Calculated properties

Crystal  System  Theory  Remark  Result
O-vacancy defect in an a-In-Sn-O film composition of In:Sn = 9:1 (atomic)  site-averaged value  r²SCAN + transition-state theory  a learned potential made the glass; not checked against measurements; leaves out hops that are too fast for the theory, which lowers the mean  order of magnitude (log10) of the per-second rate of the vacancy's lowest-barrier move at 100 °C, charge state +2 5.0; order of magnitude (log10) of the per-second rate of the vacancy's lowest-barrier move at 250 °C, charge state +2 7.3; order of magnitude (log10) of the per-second rate of the vacancy's lowest-barrier move at 400 °C, charge state +2 8.6
H_i in a-InGaZnO4  site-averaged value  HSE06 + transition-state theory with r²SCAN prefactors  a learned potential made the glass; not checked against measurements; leaves out hops that are too fast for the theory, which lowers the mean  log10(rate/s⁻¹) at T = 400 °C, Grotthuss-type proton hop from O to O with the lowest barrier, charge +1 8.4
Cl on O's site in amorphous Ga-Zn oxide (Ga:Zn = 2:1)  mean over sites  DD-PBE0 + transition-state theory with r²SCAN prefactors  a learned potential made the glass; not checked against measurements; a lower hop is often missed; one hop doesn't show how mobile it is  log10(rate/s⁻¹) of the lowest-barrier Cl hop to a new site, q = +1, T = 100 °C -11.0; log10(rate/s⁻¹) of the lowest-barrier Cl hop to a new site, q = +1, T = 250 °C -4.1; log10(rate/s⁻¹) of the lowest-barrier Cl hop to a new site, q = +1, T = 400 °C -0.3
interstitial hydrogen in amorphous indium zinc oxide (In:Zn = 5:1)  site-averaged value  HISS + transition-state theory with r²SCAN prefactors  a learned potential made the glass; not checked against measurements; in r2SCAN it would probably ionise first at most sites; a larger cell would probably lower r2SCAN's barrier at some sites  log10 rate constant (s⁻¹) at 100 °C for M–H → M′–H transfer over the lowest barrier, q = -1 0.7